theta-alumina [No. 12], Mg substituting for Al, 6-coordinate Al site, mean Al–O bond length 1.93 Å, spin-only moments 2 μB (charge +1) and 1 μB (charge 0) by HISS (remark: from an extrapolated curve; such values missed their lab check) => relaxation energy in charge state +1, from the equilibrium geometry of charge state 0 1.45 eV, Huang–Rhys factor in charge state +1, starting from the geometry of charge state 0 23
c-boron nitride, N-on-B antisite defect, μ_tot(q = +1) = 1 μB, μ_tot(q = 0) = 0 μB by DFT-HSE06 (remark: such values missed their lab check) => relaxation energy in charge state +1, from the equilibrium geometry of charge state 0 0.98 eV, Huang–Rhys factor in charge state +1, starting from the geometry of charge state 0 10, accepting-mode phonon energy ħΩ for charge state +1, along the +1/0 configuration coordinate 92 meV, relaxation energy in charge state 0, from the equilibrium geometry of charge state +1 0.94 eV, Huang–Rhys factor in charge state 0, starting from the geometry of charge state +1 11, accepting-mode phonon energy ħΩ for charge state 0, along the +1/0 configuration coordinate 78 meV
zinc-blende Ge0.5Si0.5, La substituting for Si by DD-RSH-CAM (remark: not converged with the cell's size; a charge may not be stable; unreliable, as a larger cell changes the relaxation energy greatly; this method missed its lab check on levels) => relaxation energy E_rel (hole capture, initial charge -1) 0.21 eV
silicon, complex formed by a substitutional As atom and a substitutional Sb atom, μ_tot(q = +2) = 0 μB, μ_tot(q = +1) = 1 μB by HISS (remark: the pair isn't bound at some charges; such values missed their lab check) => relaxation energy in charge state +2, from the equilibrium geometry of charge state +1 0.15 eV, Huang–Rhys factor in charge state +2, starting from the geometry of charge state +1 5.6, accepting-mode phonon energy ħΩ for charge state +2, along the +2/+1 configuration coordinate 26 meV, relaxation energy in charge state +1, from the equilibrium geometry of charge state +2 0.07 eV, Huang–Rhys factor in charge state +1, starting from the geometry of charge state +2 3.9, accepting-mode phonon energy ħΩ for charge state +1, along the +2/+1 configuration coordinate 19 meV
low quartz (silica), complex formed by N substituting for O and H in an interstitial position, M_tot = 1 μ_B at q = -1, M_tot = 0 μ_B at q = -2, metastable state at q = -2 by DD-r2SCAN (remark: one charge is never the lowest (negative U); the pair isn't bound at some charges; such values missed their lab check) => relaxation energy in charge state -1, from the equilibrium geometry of charge state -2 2.57 eV
4H-SiC [P63mc], P on C's site next to P on Si's site, on the hexagonal site of C and the quasi-cubic site of Si, net spin 1 μB at charge +1 and 0 μB at charge 0 by HISS (remark: one charge is never the lowest (negative U); such values missed their lab check) => relaxation energy in charge state +1, from the equilibrium geometry of charge state 0 0.95 eV, Huang–Rhys factor in charge state +1, starting from the geometry of charge state 0 17, accepting-mode phonon energy ħΩ for charge state +1, along the +1/0 configuration coordinate 52 meV, relaxation energy in charge state 0, from the equilibrium geometry of charge state +1 0.70 eV, Huang–Rhys factor in charge state 0, starting from the geometry of charge state +1 13, accepting-mode phonon energy ħΩ for charge state 0, along the +1/0 configuration coordinate 50 meV
monoclinic ZrO2 [P21/c], interstitial O, net spin 1 μB at charge -1 and 0 μB at charge -2 by DFT-r2SCAN (remark: one charge is never the lowest (negative U); from an extrapolated curve; such values missed their lab check) => relaxation energy in charge state -1, from the equilibrium geometry of charge state -2 1.30 eV, Huang–Rhys factor in charge state -1, starting from the geometry of charge state -2 40
aluminum antimonide, Bi substituting for Al by DD-RSH-CAM (remark: unreliable, as a larger cell changes the relaxation energy greatly) => relaxation energy for electron capture in charge state +1 0.14 eV, ⟨ħω⟩ (e⁻ capture, initial q = +1) 27 meV
IGZO [No. 10], complex formed by Al substituting for Ga and a missing Zn atom, ordered cation arrangement, net magnetization 1 μB (q = -1), 0 μB (q = -2) by DD-r2SCAN (remark: one charge is never the lowest (negative U); such values missed their lab check) => relaxation energy in charge state -1, from the equilibrium geometry of charge state -2 1.08 eV, Huang–Rhys factor in charge state -1, starting from the geometry of charge state -2 40, accepting-mode phonon energy ħΩ for charge state -1, along the -1/-2 configuration coordinate 23 meV, relaxation energy in charge state -2, from the equilibrium geometry of charge state -1 1.54 eV, Huang–Rhys factor in charge state -2, starting from the geometry of charge state -1 44, accepting-mode phonon energy ħΩ for charge state -2, along the -1/-2 configuration coordinate 32 meV
wurtzite AlN [P63mc], P on Al's site, net spin 0 μB at charge +2 and 1 μB at charge +1 by DFT-HSE06 (remark: one charge is never the lowest (negative U); from an extrapolated curve; such values missed their lab check) => relaxation energy in charge state +1, from the equilibrium geometry of charge state +2 1.53 eV, Huang–Rhys factor in charge state +1, starting from the geometry of charge state +2 25
sinoite (disilicon dinitride oxide), F substituting for O, μ_tot(q = +1) = 0 μB, μ_tot(q = 0) = 1 μB by DFT-HSE06 (remark: one charge is never the lowest (negative U); such values missed their lab check) => relaxation energy in charge state +1, from the equilibrium geometry of charge state 0 2.62 eV
beta-gallium oxide [No. 12], Be substituting for Ga, 4-coordinate Ga site, mean Ga–O bond length 1.84 Å, spin-only moments 1 μB (charge 0) and 0 μB (charge -1) by DFT-r2SCAN (remark: from an extrapolated curve; such values missed their lab check) => relaxation energy in charge state 0, from the equilibrium geometry of charge state -1 0.70 eV, Huang–Rhys factor in charge state 0, starting from the geometry of charge state -1 17
C [Fd-3m], vacancy of C next to a vacancy of C, net spin 0 μB at charge +2 and 1 μB at charge +1 by DFT-r2SCAN (remark: one charge would lose its carrier to a band; such values missed their lab check) => relaxation energy in charge state +2, from the equilibrium geometry of charge state +1 0.08 eV, Huang–Rhys factor in charge state +2, starting from the geometry of charge state +1 1.2, accepting-mode phonon energy ħΩ for charge state +2, along the +2/+1 configuration coordinate 70 meV, relaxation energy in charge state +1, from the equilibrium geometry of charge state +2 0.09 eV, Huang–Rhys factor in charge state +1, starting from the geometry of charge state +2 1.2, accepting-mode phonon energy ħΩ for charge state +1, along the +2/+1 configuration coordinate 71 meV
zinc-blende GaP [F-43m], Pd on Ga's site, net spin 1 μB at charge -2 and 0 μB at charge -3 by HISS (remark: such values missed their lab check) => relaxation energy in charge state -2, from the equilibrium geometry of charge state -3 0.19 eV, Huang–Rhys factor in charge state -2, starting from the geometry of charge state -3 9.7, accepting-mode phonon energy ħΩ for charge state -2, along the -2/-3 configuration coordinate 18 meV, relaxation energy in charge state -3, from the equilibrium geometry of charge state -2 0.18 eV, Huang–Rhys factor in charge state -3, starting from the geometry of charge state -2 9.2, accepting-mode phonon energy ħΩ for charge state -3, along the -2/-3 configuration coordinate 18 meV
β-silicon nitride, Ta in an interstitial position, M_tot = 1 μ_B at q = 0, M_tot = 0 μ_B at q = -1, metastable state at q = -1 by DFT-HSE06 (remark: one charge is never the lowest (negative U); such values missed their lab check) => relaxation energy in charge state 0, from the equilibrium geometry of charge state -1 0.48 eV, Huang–Rhys factor in charge state 0, starting from the geometry of charge state -1 5.9, accepting-mode phonon energy ħΩ for charge state 0, along the 0/-1 configuration coordinate 63 meV, relaxation energy in charge state -1, from the equilibrium geometry of charge state 0 0.45 eV, Huang–Rhys factor in charge state -1, starting from the geometry of charge state 0 5.7, accepting-mode phonon energy ħΩ for charge state -1, along the 0/-1 configuration coordinate 60 meV
tetragonal SrTiO3 [I4/mcm], Ir on Ti's site, net spin 2 μB at charge +1 and 1 μB at charge 0 by DFT-HSE06 (remark: depends on the cell's size; may include a distortion of the host itself; such values missed their lab check) => relaxation energy in charge state +1, from the equilibrium geometry of charge state 0 0.87 eV, Huang–Rhys factor in charge state +1, starting from the geometry of charge state 0 16, accepting-mode phonon energy ħΩ for charge state +1, along the +1/0 configuration coordinate 43 meV, relaxation energy in charge state 0, from the equilibrium geometry of charge state +1 0.89 eV, Huang–Rhys factor in charge state 0, starting from the geometry of charge state +1 16, accepting-mode phonon energy ħΩ for charge state 0, along the +1/0 configuration coordinate 44 meV
ordered Hf0.5Zr0.5O2 [No. 7], Y substituting for Zr, μ_tot(q = 0) = 1 μB, μ_tot(q = -1) = 0 μB by DD-r2SCAN (remark: the same atoms are lower as another defect; from an extrapolated curve; such values missed their lab check) => relaxation energy in charge state 0, from the equilibrium geometry of charge state -1 1.09 eV, Huang–Rhys factor in charge state 0, starting from the geometry of charge state -1 33
2H-tungsten disulfide, missing S atom, μ_tot(q = 0) = 0 μB, μ_tot(q = -1) = 1 μB by DD-r2SCAN (remark: such values missed their lab check) => relaxation energy in charge state 0, from the equilibrium geometry of charge state -1 0.10 eV, Huang–Rhys factor in charge state 0, starting from the geometry of charge state -1 5.9, accepting-mode phonon energy ħΩ for charge state 0, along the 0/-1 configuration coordinate 17 meV, relaxation energy in charge state -1, from the equilibrium geometry of charge state 0 0.10 eV, Huang–Rhys factor in charge state -1, starting from the geometry of charge state 0 6.0, accepting-mode phonon energy ħΩ for charge state -1, along the 0/-1 configuration coordinate 17 meV
rutile germanium dioxide, Os substituting for Ge, μ_tot(q = 0) = 2 μB, μ_tot(q = -1) = 1 μB by HISS (remark: such values missed their lab check) => relaxation energy in charge state 0, from the equilibrium geometry of charge state -1 0.81 eV, Huang–Rhys factor in charge state 0, starting from the geometry of charge state -1 9.7, accepting-mode phonon energy ħΩ for charge state 0, along the 0/-1 configuration coordinate 79 meV, relaxation energy in charge state -1, from the equilibrium geometry of charge state 0 0.80 eV, Huang–Rhys factor in charge state -1, starting from the geometry of charge state 0 9.6, accepting-mode phonon energy ħΩ for charge state -1, along the 0/-1 configuration coordinate 78 meV
HfSiO4 [I41/amd], vanadium (V, which isn't a vacancy) on Hf's site, net spin 2 μB at charge -1 and 3 μB at charge -2 by DFT-HSE06 (remark: such values missed their lab check) => relaxation energy in charge state -1, from the equilibrium geometry of charge state -2 1.17 eV, Huang–Rhys factor in charge state -1, starting from the geometry of charge state -2 26, accepting-mode phonon energy ħΩ for charge state -1, along the -1/-2 configuration coordinate 39 meV, relaxation energy in charge state -2, from the equilibrium geometry of charge state -1 1.33 eV, Huang–Rhys factor in charge state -2, starting from the geometry of charge state -1 32, accepting-mode phonon energy ħΩ for charge state -2, along the -1/-2 configuration coordinate 36 meV
cubic yttrium oxide [No. 206], Ti substituting for Y, 6-coordinate Y site, mean Y–O bond length 2.28 Å, spin-only moments 1 μB (charge 0) and 2 μB (charge -1) by HISS (remark: a lower electronic state was found; such values missed their lab check) => relaxation energy in charge state 0, from the equilibrium geometry of charge state -1 1.42 eV, Huang–Rhys factor in charge state 0, starting from the geometry of charge state -1 24, accepting-mode phonon energy ħΩ for charge state 0, along the 0/-1 configuration coordinate 58 meV, relaxation energy in charge state -1, from the equilibrium geometry of charge state 0 1.32 eV, Huang–Rhys factor in charge state -1, starting from the geometry of charge state 0 25, accepting-mode phonon energy ħΩ for charge state -1, along the 0/-1 configuration coordinate 50 meV
ordered Ga0.875Al0.125As [No. 216], Bi substituting for Ga, ordered alloy, Wyckoff position 4a, coordinated by 4 As at an average distance of 2.46 Å by r2SCAN with HSE06 band edges (remark: unreliable, as a larger cell changes the relaxation energy greatly) => relaxation energy E_rel (hole capture, initial charge 0) 0.19 eV, average vibrational quantum for hole capture by a center of charge 0 19 meV
zinc-blende ZnSe [F-43m], vacancy of Zn, net spin 0 μB at charge 0 and 1 μB at charge -1, in a metastable form at charge -1 by DD-r2SCAN (remark: such values missed their lab check) => relaxation energy in charge state -1, from the equilibrium geometry of charge state 0 2.06 eV
gallium arsenide, complex formed by Be substituting for Ga and a missing As atom, μ_tot(q = -1) = 1 μB, μ_tot(q = -2) = 0 μB by DFT-HSE06 (remark: one charge is never the lowest (negative U); the pair isn't bound at some charges; such values missed their lab check) => relaxation energy in charge state -1, from the equilibrium geometry of charge state -2 0.38 eV, relaxation energy in charge state -2, from the equilibrium geometry of charge state -1 0.49 eV
gallium nitride, complex formed by Li substituting for Ga and Mg substituting for Ga, M_tot = 1 μ_B at q = 0, M_tot = 2 μ_B at q = -1, metastable state at q = -1 by HISS (remark: a lower electronic state was found; such values missed their lab check) => relaxation energy in charge state 0, from the equilibrium geometry of charge state -1 1.11 eV, Huang–Rhys factor in charge state 0, starting from the geometry of charge state -1 38, accepting-mode phonon energy ħΩ for charge state 0, along the 0/-1 configuration coordinate 27 meV, relaxation energy in charge state -1, from the equilibrium geometry of charge state 0 1.16 eV, Huang–Rhys factor in charge state -1, starting from the geometry of charge state 0 37, accepting-mode phonon energy ħΩ for charge state -1, along the 0/-1 configuration coordinate 29 meV
fluorite calcium fluoride, Y substituting for Ca, M_tot = 1 μ_B at q = 0, M_tot = 0 μ_B at q = -1, metastable state at q = 0 by DD-r2SCAN (remark: one charge is never the lowest (negative U); a lower electronic state was found; such values missed their lab check) => relaxation energy in charge state 0, from the equilibrium geometry of charge state -1 1.48 eV, Huang–Rhys factor in charge state 0, starting from the geometry of charge state -1 38, accepting-mode phonon energy ħΩ for charge state 0, along the 0/-1 configuration coordinate 32 meV, relaxation energy in charge state -1, from the equilibrium geometry of charge state 0 1.45 eV, Huang–Rhys factor in charge state -1, starting from the geometry of charge state 0 37, accepting-mode phonon energy ħΩ for charge state -1, along the 0/-1 configuration coordinate 33 meV
zinc-blende ZnS, Ag substituting for Zn, μ_tot(q = +1) = 2 μB, μ_tot(q = 0) = 1 μB by DFT-r2SCAN (remark: one charge would lose its carrier to a band; depends on the cell's size; such values missed their lab check) => relaxation energy in charge state +1, from the equilibrium geometry of charge state 0 0.11 eV, Huang–Rhys factor in charge state +1, starting from the geometry of charge state 0 4.5, accepting-mode phonon energy ħΩ for charge state +1, along the +1/0 configuration coordinate 10 meV, relaxation energy in charge state 0, from the equilibrium geometry of charge state +1 0.12 eV, Huang–Rhys factor in charge state 0, starting from the geometry of charge state +1 4.8, accepting-mode phonon energy ħΩ for charge state 0, along the +1/0 configuration coordinate 12 meV
MgO [Fm-3m], Li on Mg's site, net spin 1 μB at charge 0 and 0 μB at charge -1 by DFT-HSE06 (remark: from an extrapolated curve; such values missed their lab check) => relaxation energy in charge state 0, from the equilibrium geometry of charge state -1 0.82 eV, Huang–Rhys factor in charge state 0, starting from the geometry of charge state -1 13
aluminum arsenide, missing As atom, μ_tot(q = +2) = 1 μB, μ_tot(q = +1) = 0 μB by HISS (remark: one charge is never the lowest (negative U); such values missed their lab check) => relaxation energy in charge state +2, from the equilibrium geometry of charge state +1 0.73 eV, Huang–Rhys factor in charge state +2, starting from the geometry of charge state +1 41, accepting-mode phonon energy ħΩ for charge state +2, along the +2/+1 configuration coordinate 17 meV, relaxation energy in charge state +1, from the equilibrium geometry of charge state +2 0.65 eV, Huang–Rhys factor in charge state +1, starting from the geometry of charge state +2 34, accepting-mode phonon energy ħΩ for charge state +1, along the +2/+1 configuration coordinate 19 meV
anatase (titanium dioxide), Ni substituting for Ti, μ_tot(q = +1) = 1 μB, μ_tot(q = 0) = 0 μB by DFT-HSE06 (remark: the same atoms are lower as another defect; a lower electronic state was found; from an extrapolated curve; such values missed their lab check) => relaxation energy in charge state +1, from the equilibrium geometry of charge state 0 1.21 eV, Huang–Rhys factor in charge state +1, starting from the geometry of charge state 0 31
diamond-cubic Ge [Fd-3m], Si on Ge's site next to a vacancy of Ge, net spin 2 μB at charge -2 and 1 μB at charge -3 by DD-r2SCAN (remark: the spin is unsure; the pair isn't bound at some charges; depends on the cell's size; such values missed their lab check) => relaxation energy in charge state -2, from the equilibrium geometry of charge state -3 0.05 eV, Huang–Rhys factor in charge state -2, starting from the geometry of charge state -3 5.0, accepting-mode phonon energy ħΩ for charge state -2, along the -2/-3 configuration coordinate 10 meV, relaxation energy in charge state -3, from the equilibrium geometry of charge state -2 0.07 eV, Huang–Rhys factor in charge state -3, starting from the geometry of charge state -2 6.1, accepting-mode phonon energy ħΩ for charge state -3, along the -2/-3 configuration coordinate 11 meV
rutile SnO2 [P42/mnm], Tc on Sn's site, net spin 1 μB at charge +2 and 2 μB at charge +1 by DFT-HSE06 (remark: such values missed their lab check) => relaxation energy in charge state +2, from the equilibrium geometry of charge state +1 0.78 eV, Huang–Rhys factor in charge state +2, starting from the geometry of charge state +1 14, accepting-mode phonon energy ħΩ for charge state +2, along the +2/+1 configuration coordinate 47 meV, relaxation energy in charge state +1, from the equilibrium geometry of charge state +2 0.77 eV, Huang–Rhys factor in charge state +1, starting from the geometry of charge state +2 14, accepting-mode phonon energy ħΩ for charge state +1, along the +2/+1 configuration coordinate 47 meV